{"compound": "a-Si3N4 slab terminated by NH2 (4.3 nm⁻²) and NH (4.3 nm⁻²)", "system": "tricarbonyl(cycloheptatriene)molybdenum adsorbed on a full inhibitor layer of acetylacetone (enol) (bound by Hacac + NH2* → C5H7O2* + NH3; 3.4 per nm²), less one molecule per cell,, slab cell with a surface area of 1.16 nm²", "method": "transition-state theory on optB88-vdW//r²SCAN+rVV10", "remark": "not checked against measurements; one patch of a glass that a learned potential made; the slab has a lower form; with estimated vibrations", "Arrhenius activation energy of molecular desorption (250 °C) [eV]": 0.94, "log10 of the rate constant of molecular desorption in s⁻¹ (150 °C)": 6.7, "log10 of the rate constant of molecular desorption in s⁻¹ (250 °C)": 8.9, "log10 of the rate constant of molecular desorption in s⁻¹ (350 °C)": 10.3}
{"compound": "native oxide of tungsten, modeled as amorphous WO3 with 4.1 OH per nm²", "system": "MoO2Cl2 adsorbed on a full inhibitor layer of acetic acid (bound by AcOH + OH* → C2H3O2* + H2O; 3.4 per nm²), less one molecule per cell,, slab cell with a surface area of 1.46 nm²", "method": "transition-state theory on rev-vdW-DF2//r²SCAN+rVV10", "remark": "not checked against measurements; one patch of a glass that a learned potential made; with estimated vibrations", "Arrhenius activation energy of molecular desorption (400 °C) [eV]": 0.60, "log10 of the rate constant of molecular desorption in s⁻¹ (250 °C)": 11.6, "log10 of the rate constant of molecular desorption in s⁻¹ (400 °C)": 12.9}
{"compound": "a-HfO2 surface covered with fluorine at 6.7 atoms/nm²", "system": "(dimethylamino)trimethylsilane adsorbed, slab cell with a surface area of 1.19 nm²", "method": "transition-state theory on rev-vdW-DF2//r²SCAN+rVV10", "remark": "not checked against measurements; one patch of a glass that a learned potential made; the slab has a lower form", "Arrhenius activation energy of molecular desorption (250 °C) [eV]": 1.14, "log10 of the rate constant of molecular desorption in s⁻¹ (150 °C)": 5.8, "log10 of the rate constant of molecular desorption in s⁻¹ (250 °C)": 8.4, "log10 of the rate constant of molecular desorption in s⁻¹ (350 °C)": 10.2, "log10 of the rate constant of molecular desorption in s⁻¹ (450 °C)": 11.4}
{"compound": "pristine Ru(0001)", "system": "tetrakis(dimethylamido)hafnium adsorbed on a full inhibitor layer of pivalic acid (bound by tBuCOOH → C5H9O2* + ½ H2; 3.8 per nm²), less one molecule per cell,, slab cell with a surface area of 1.57 nm²", "method": "transition-state theory on optB88-vdW//r²SCAN+rVV10", "remark": "not checked against measurements; with estimated vibrations", "Arrhenius activation energy of molecular desorption (250 °C) [eV]": 1.16, "log10 of the rate constant of molecular desorption in s⁻¹ (150 °C)": 5.3, "log10 of the rate constant of molecular desorption in s⁻¹ (250 °C)": 8.0, "log10 of the rate constant of molecular desorption in s⁻¹ (350 °C)": 9.7}
{"compound": "amorphous Al2O3 surface bearing 7.2 OH groups per nm²", "system": "Mo(CO)6 adsorbed on a full inhibitor layer of methanethiol (bound by MeSH + OH* → CH3S* + H2O; 4.5 per nm²), slab cell with a surface area of 1.11 nm²", "method": "transition-state theory on HSE06-D3(BJ)//r²SCAN+rVV10", "remark": "not checked against measurements; one patch of a glass that a learned potential made; the slab has a lower form; with estimated vibrations", "Arrhenius activation energy of molecular desorption (250 °C) [eV]": 0.68, "log10 of the rate constant of molecular desorption in s⁻¹ (150 °C)": 8.4, "log10 of the rate constant of molecular desorption in s⁻¹ (250 °C)": 9.9, "log10 of the rate constant of molecular desorption in s⁻¹ (350 °C)": 10.9}
{"compound": "amorphous SiO2 with 4.1 OH per nm²", "system": "Mo(CO)6 adsorbed on a full inhibitor layer of 1,2,4-triazole (bound by triazole + OH* → C2H2N3* + H2O; 3.4 per nm²), 1.45 nm² cell", "method": "transition-state theory on rev-vdW-DF2//r²SCAN+rVV10", "remark": "not checked against measurements; one patch of a glass that a learned potential made; the slab has a lower form; with estimated vibrations", "Arrhenius activation energy of molecular desorption (250 °C) [eV]": 0.38, "log10 of the rate constant of molecular desorption in s⁻¹ (150 °C)": 11.9, "log10 of the rate constant of molecular desorption in s⁻¹ (250 °C)": 12.8}
{"compound": "amorphous TiO2 surface bearing 4.1 OH groups per nm²", "system": "acetic acid adsorbed, slab cell with a surface area of 1.46 nm²", "method": "transition-state theory on HSE06-D3(BJ)//r²SCAN+rVV10", "remark": "not checked against measurements; one patch of a glass that a learned potential made", "Arrhenius activation energy of molecular desorption (250 °C) [eV]": 1.23, "log10 of the rate constant of molecular desorption in s⁻¹ (150 °C)": 3.5, "log10 of the rate constant of molecular desorption in s⁻¹ (250 °C)": 6.3, "log10 of the rate constant of molecular desorption in s⁻¹ (350 °C)": 8.1, "log10 of the rate constant of molecular desorption in s⁻¹ (450 °C)": 9.5}
{"compound": "bare Ge(100) in the p(2×2) buckled-dimer reconstruction", "system": "BCl3 adsorbed, slab cell with a surface area of 1.28 nm²", "method": "transition-state theory on r²SCAN+rVV10", "remark": "the adsorbed molecule has a nearly broken bond", "Arrhenius activation energy of molecular desorption (250 °C) [eV]": 0.90, "log10 of the prefactor of molecular desorption in s⁻¹ (250 °C)": 15.8, "log10 of the rate constant of molecular desorption in s⁻¹ (150 °C)": 5.1, "log10 of the rate constant of molecular desorption in s⁻¹ (250 °C)": 7.2, "log10 of the rate constant of molecular desorption in s⁻¹ (350 °C)": 8.6, "log10 of the rate constant of molecular desorption in s⁻¹ (450 °C)": 9.5}